Calculated properties

With HSE06 ΔSCF on r2SCAN+rVV10 geometries, we obtain for an O atom (bonded to C, and to La of the surface; accepting an H bond from O) of intact adsorbed acetylacetone (enol) on hydroxyl-terminated hexagonal La2O3(0001) with a surface OH density of 10.0 nm⁻² (surface coverage 0.83 nm⁻²) (remark: its lab check passed, but had no case like this; one of several forms of this termination; the surface is metastable, as it has a lower form; the substrate's O line converged slowly; at best metastable, as a reacted form is lower; a bond of the surface opens; a little less sure, as it converged slowly) an EB(O 1s) − EB(substrate O 1s) of 2.35 eV.

With r2SCAN ΔSCF, we obtain for Al on Zr's site next to Ca on Zr's site in monoclinic ZrO2 (space group P21/c) (charge -3, atom: O with 1 Al at 1.83 Å, 1 Zr at 2.02 Å and 1 Ca at 2.33 Å, 1.8 Å from the defect) (remark: such values missed their lab check) a ΔEB(O 1s) relative to the same site in the perfect lattice of -1.22 eV, an O 1s core-level binding energy shift relative to the average over O sites in the perfect crystal of -1.45 eV, an initial-state component of the oxygen 1s XPS chemical shift, referenced to the same crystallographic site in the defect-free host of -1.46 eV and a final-state contribution to the O 1s core-level shift relative to the same site in the perfect crystal of 0.24 eV.

With r2SCAN ΔSCF, we obtain for an O atom (neighbours Ga at 1.81 Å (which has 4 O), Ga at 1.86 Å (5 O), Ga at 2.08 Å (4 O); 2.18 Å from the defect) at an O vacancy (charge 0; the missing O was bonded to 3 Ga; nearest metals Ga at 1.4 Å, Ga at 1.7 Å, Ga at 2.3 Å, Ga at 3.0 Å and Ga at 3.6 Å) in Ga2O3 in the amorphous phase (remark: not checked against measurements; a learned potential made the glass) an oxygen 1s core-level binding energy minus its mean value in the film without defects of -0.32 eV.

Calculations on an added O atom (bonded to 2 Si at 1.62 Å with an angle of 124°; 1.1 Å into the amorphous SiO2 from the Si/SiO2 interface at the channel's upper face) at interstitial O (charge 0; 1.1 Å into the amorphous SiO2 from the Si/SiO2 interface at the channel's upper face) in a stack of film of HfO2 on SiO2-covered Si(001) with PBEsol ΔSCF on HSE06 geometries (remark: atoms' shifts narrowly missed their lab check; one small model of the interface; atoms move off their sites) yield an O 1s XPS chemical shift from the mean line inside the amorphous SiO2 on the top face of the channel in the defect-free stack of -0.49 eV, an initial-state part of the O 1s CLS referenced to the defect-free amorphous SiO2 mean line on the channel's upper face of -0.25 eV and a final-state effect on the O 1s core-level shift relative to the mean O 1s line of pristine amorphous SiO2 on the channel's upper face of -0.24 eV.

With HSE06 ΔSCF on r2SCAN geometries, we obtain for an O atom (of a hydroxyl; neighbours Ga at 1.86 Å (which has 5 O), Ga at 1.93 Å (5 O); H at 0.994 Å; 0.99 Å from the defect) at interstitial H (charge -1; as a hydroxyl; nearest metals Ga at 2.4 Å, Ga at 2.4 Å, Ga at 2.7 Å, Zn at 2.8 Å and Ga at 3.1 Å) in amorphous Ga-Zn oxide (Ga:Zn = 2:1) (remark: a learned potential made the glass; metals trap two of the electrons; includes a lasting rearrangement of the glass; without the cell's charged background, about 0.2 eV higher per unit of positive charge) an oxygen 1s core-level binding energy minus its mean value in the film without defects of 1.21 eV.

With r2SCAN ΔSCF, we obtain for an O atom (of a hydroxyl; neighbours In at 2.32 Å (which has 6 O), In at 2.32 Å (5 O), In at 2.38 Å (5 O); H at 0.977 Å; 0.98 Å from the defect) at an O vacancy holding two H (charge +2; as one H on metal and a hydroxyl; the missing O was bonded to 4 In; nearest metals In at 2.1 Å, In at 2.1 Å, In at 2.4 Å, In at 2.6 Å and In at 3.5 Å) in In2O3 in the amorphous phase (remark: a learned potential made the glass; without the cell's charged background, about 0.2 eV higher per unit of positive charge) an oxygen 1s core-level binding energy minus its mean value in the film without defects of 2.28 eV.

With PBEsol ΔSCF on r2SCAN+rVV10 geometries, we obtain for an O atom (bonded to C and Hf, and to Hf of the surface; one of 2 alike) of intact adsorbed Hf(OtBu)4 on hydroxylated monoclinic HfO2(-111), with 2.3 terminal OH and 2.3 bridging OH per nm² (coverage 0.57 per nm²) (remark: not checked against measurements) a core-level O 1s binding-energy shift (relative to O bonded to C and Hf in gaseous Hf(OtBu)4) of -0.22 eV.

With PBEsol ΔSCF on r2SCAN+rVV10 geometries, we obtain for an O atom (in C5H7O2; bonded to C, and to Al of the surface; accepting an H bond from O; one of 2 alike) of reacted acetylacetone (enol) (split into C5H7O2 (on Al) and H (on O)) on bare α-Al2O3(1-102) (coverage 0.82 per nm²) (remark: not checked against measurements; other products may be lower) a ΔBE(O 1s) relative to gas-phase acacH (O bonded to C) of -0.28 eV.